Simulation summary

| compound | space group | system | method | remark | result | experiment |
|---|---|---|---|---|---|---|
| monoclinic Cu2SiS3 | Cc | - | r²SCAN | - | magnetic moment 0.0 μB per atom | - |
| alpha-MoO3 | Pnma | - | r²SCAN+rVV10 | - | density 5.01 g/cm³; energy above competing phases 48 meV/atom; cohesive energy 5.68 eV/atom | density 4.7 g/cm³ (given as relative density), cohesive energy 2136 kJ/mol (orthorhombic, atomization energy at 0 K) |
| Hg2SnSiP4 | I-4 | - | HSE | - | calculated band gap 1.2 eV | - |
| cubic HfZr3O (hafnium zirconium oxide) | #221 | - | r²SCAN+rVV10 | - | bulk modulus 138 GPa | - |
| MgV2O6 | C2/m | - | PBE0 | - | calculated band gap 5.0 eV | - |
| trigonal Cs3FeMo2(SO4)6 | #147 | - | r²SCAN+U | - | formation energy -1.8 eV per atom | - |
| orthorhombic PbLu2Se4 (lead lutetium selenide) | #62 | - | r²SCAN+rVV10 | - | formation energy -1.7 eV per atom | - |
| triclinic W24N47Br | #1 | (011) face | r²SCAN | perhaps lowered by a distortion | surface energy 1.5 J/m² | - |
| orthorhombic ZnBe2S3 (zinc beryllium sulfide) | #43 | - | HSE | - | magnetic moment 0.0 μB per atom | - |
| tetragonal AgBi2O6 (silver bismuth oxide) | #136 | (110) face | GGA-PBEsol | - | work function 6.6 eV | - |
| monoclinic Cu5Ge (copper germanide) | #12 | (001) face | the study of adsorption in HSE06 (starting from r²SCAN's structures) | - | adsorption energy of H by HSE06 0.29 eV; adsorption energy of CO by HSE06 -0.25 eV; adsorption energy of H less that of CO by HSE06 0.54 eV | - |
| rhombohedral Na6BaTi8O20 (sodium barium titanium oxide) | #148 | neutral vacancy on the O sublattice (VO) | r²SCAN+U | - | change of the net moment by a vacancy 0.00 μB | - |
| tetragonal NH4In4I5 | #81 | - | r²SCAN | - | bulk modulus 12 GPa | - |
| Sc2SbTe | R-3m | - | r²SCAN | - | mean surface energy of the equilibrium shape 0.49 J/m²; share of the equilibrium shape on its main form of face 99 %; flatness of the equilibrium shape 1; elongation of the equilibrium shape 1; sphericity of the equilibrium shape 0.81; formation energy of a 5 nm particle -1.120 eV per atom | - |
| trigonal MnFe3BTe2Cl2 | #156 | - | r²SCAN | - | density 5.05 g/cm³; energy above competing phases 143 meV/atom; cohesive energy 3.91 eV/atom; states at Fermi level 0.28 per eV per atom | - |
| orthorhombic Na2Zn2TeO6 | #20 | - | r²SCAN | - | shear modulus 41 GPa; Young's modulus 106 GPa | - |
| CdAl2O4 | Pnma | - | r²SCAN | - | volume 9 Å³ per atom | - |
| Ba8Zr3Sb4O24 | Pm-3m | - | r²SCAN | - | density 6.53 g/cm³; energy above competing phases 5 meV/atom; cohesive energy 5.72 eV/atom | - |
| CuMg30MnO32 | P4/mmm | - | r²SCAN+U | - | shear modulus 121 GPa; Young's modulus 293 GPa | - |
| monoclinic AlOsNCl6 | #7 | - | r²SCAN+rVV10 | - | calculated least direct gap 2.18 eV | - |
| rhombohedral NaCaLa4Pt6As6 | #148 | neutral vacancy on the La sublattice (VLa) | r²SCAN | - | change of the net moment by a vacancy 0.00 μB | - |
| triclinic V2W2O11 (vanadium tungsten oxide) | #2 | (001) face | r²SCAN+U+rVV10 | - | surface energy 0.5 J/m² | - |
| monoclinic Cu2HfI6 (copper hafnium iodide) | #14 | (100) face | r²SCAN+rVV10 | - | surface energy 0.1 J/m² | - |
| tetragonal BiZn2Ta3O12 (bismuth zinc tantalum oxide) | #113 | compare: mixture | PBEsol against the same mixture relaxed again | - | energy in PBEsol above the mixture of its competing phases 49 meV per atom | - |